Simulation summary

r²SCAN run on Ru at the Σ3(111)[1-10] coherent twin boundary in fcc Ir, 1.3 solute atoms per nm² (remark: this method missed its lab check; the solute's site lies off the boundary plane) finished: most negative segregation energy among the sites, from the most stable site in bulk Ir (negative = attractive) = -0.04 eV
r²SCAN run on diffusion of O along the Ir(111)–α-Al2O3(0001) coincidence boundary, Al2O3 being Al-terminated, matched at 3:1 surface cells, rotated by 30°, Al2O3 strained by -1.1% and -1.1% (remark: this method missed its lab check; an idealized interface; the cell's two interfaces act on each other across the thin layer) finished: ΔE_seg (reference: most stable solute site in bulk Ir, negative = segregation favored) = -1.75 eV
PBEsol run on H diffusion along the coherent interface of Ir(111) with Ru(0001), matched at 1:1 surface cells, rotated by 0°, Ru strained by 0.5% and 0.5% (remark: the same calculation in r2SCAN missed its lab check; an idealized interface; the defect probably lies lower away from the interface) finished: ΔE_seg (reference: most stable solute site in bulk Ir, negative = segregation favored) = -0.35 eV